Simulation summary

[BEEF-vdW] rhombohedral AgCo7Ta4 (space group R-3m), neutral vacancy on the Co sublattice (next to 6 Co), supercell size: 36 atoms, reference: pure elements (remark: doubtful: it includes the strain energy of another functional's geometry): energy of formation = 2.15 eV
[PBEsol] orthorhombic Zn6S3Se2Te (space group C222), neutral vacancy on the S sublattice (site 1 of 2), supercell size: 24 atoms, reference: pure elements: energy of formation = 3.63 eV
[PBEsol] monoclinic ordered CuIn0.75Al0.25O2 (space group C2/m), neutral interstitial O, supercell size: 32 atoms, reference: pure elements: energy of formation = -0.54 eV
[PBEsol+D3] rhombohedral CuRb2Cs3Sb2 (space group R-3m), neutral vacancy on the Cs sublattice (next to 4 Cs, 3 Cu, 4 Rb and 3 Sb), supercell size: 32 atoms, reference: pure elements (remark: doubtful: it includes the strain energy of another functional's geometry): energy of formation = 1.69 eV
[mBEEF] rhombohedral CuNi3S8 (space group R-3), neutral vacancy on the S sublattice (next to 1 Cu, 2 Ni and 1 S), supercell size: 24 atoms, reference: pure elements (remark: doubtful: it includes the strain energy of another functional's geometry): energy of formation = -0.95 eV
[r2SCAN] tetragonal Pt14MoV (space group P4/mmm), neutral H interstitial, supercell size: 32 atoms, reference: pure elements: energy of formation = 0.56 eV
[PBEsol] monoclinic RhZrMg2 (space group C2/m), neutral vacancy on the Zr sublattice, supercell size: 32 atoms, reference: pure elements: energy of formation = 2.20 eV
[PBEsol] HfTiC2 (space group P4/nmm), neutral C interstitial, 32-atom cell, from the pure elements: energy of formation = 2.62 eV
[r2SCAN] SnGe6 (space group P-1), neutral Ge-on-Sn antisite, 28-atom cell, Ge-rich (remark: doubtful: it includes the strain energy of another functional's geometry): energy of formation = 0.07 eV
[r2SCAN] tetragonal ordered In0.8Ga0.2P (space group I-4), neutral P-on-In antisite defect, supercell size: 30 atoms, reference: pure elements: energy of formation = 2.85 eV
[vdW-DF3-opt1] tetragonal CaGeN (space group P4/nmm), neutral vacancy on the Ca sublattice, supercell size: 24 atoms, reference: pure elements (remark: doubtful: it includes the strain energy of another functional's geometry): energy of formation = 4.09 eV
[r2SCAN+rVV10] BaCuCrTe3 (space group P21/m), neutral Ba vacancy, 24-atom cell, from the pure elements (remark: doubtful: it includes the strain energy of another functional's geometry): energy of formation = 4.52 eV
[r2SCAN+rVV10] Sn2PtS6, neutral Sn-on-S antisite (next to 3 Sn) in a sheet, 27-atom cell, from the pure elements (remark: doubtful: it includes the strain energy of another functional's geometry): energy of formation = 3.10 eV
[PBEsol] tetragonal ordered InAs0.875Sb0.125 (space group P-4m2), neutral As-on-In antisite defect (next to 3 As and 1 Sb), supercell size: 32 atoms, reference: pure elements: energy of formation = 1.48 eV
[PET-OMAD-S (machine-learned potential)] orthorhombic ordered Cd0.75Zn0.25S0.25Se0.75 (space group Amm2), neutral vacancy on the Se sublattice (next to 2 Cd and 2 Zn), supercell size: 32 atoms, reference: pure elements: energy of formation = 3.03 eV
[PBEsol] orthorhombic LiCNS (space group Pnma), neutral vacancy on the S sublattice, supercell size: 32 atoms, reference: pure elements: energy of formation = 1.35 eV
[PBEsol] hexagonal Ni7Co (space group P-6m2), neutral vacancy on the Ni sublattice (site 2 of 3), Ni-rich limit, 24-atom supercell: energy of formation = 1.63 eV
[r2SCAN+D4] cubic SrBaSi (space group F-43m), neutral vacancy on the Ba sublattice, supercell size: 24 atoms, reference: pure elements: energy of formation = 2.48 eV
[r2SCAN] rhombohedral BiIn2NaI6 (space group R3), neutral Na-on-In antisite defect (site 1 of 2), supercell size: 30 atoms, reference: pure elements: energy of formation = -1.82 eV
[HSE06] triclinic Zr4Hf3CN6 (space group P1), neutral vacancy on the Zr sublattice (site 1 of 4), supercell size: 28 atoms, reference: pure elements (remark: doubtful: it includes the strain energy of another functional's geometry): energy of formation = 3.32 eV
[PBEsol] tetragonal Ti2Te (space group I4/mmm), neutral vacancy on the Te sublattice, Ti-rich limit, 27-atom supercell: energy of formation = 2.39 eV
[r2SCAN+SOC] tetragonal Au4LaBa3 (space group P4/mmm), neutral La-on-Ba antisite defect (8-fold site), supercell size: 32 atoms, reference: pure elements: energy of formation = -0.14 eV
[PBEsol] V4Cr3Ga (space group P4/mmm), neutral Cr vacancy (site 1 of 3), 32-atom cell, from the pure elements: energy of formation = 2.81 eV
[AM05] triclinic Hg6CdTe7 (space group P1), neutral Cd-on-Hg antisite defect (site 4 of 6), supercell size: 28 atoms, reference: pure elements (remark: doubtful: it includes the strain energy of another functional's geometry): energy of formation = -0.24 eV